formula & case & theory & Wiberg index of the cobalt–amine nitrogen bond & lowest Wiberg bond order from Co to the ligand's alcohol OH & highest Wiberg bond order from Co to the ligand's alcohol OH & lowest Co–OH2 Wiberg bond index & max Wiberg BO for Co–aqua bonds \\
\hline
aqueous [Co(C2H7NO)2(H2O)2]²⁺ & octahedral, quartet, ligand bound by 2 alcohol OH and 2 amine N, protonated at coordinated alcohol O ×2; ligand, in any protonation state: ethanolamine & ωB97M-V/SMD//B3LYP-D4 with no outer waters & 0.22 & 0.13 & 0.14 & 0.14 & 0.16 \\